When SiC (silicon carbide) (No. 194) is calculated with GFN1-xTB (tight binding), the relative total energy (P3m1 phase taken as zero) is 855.9 meV per atom.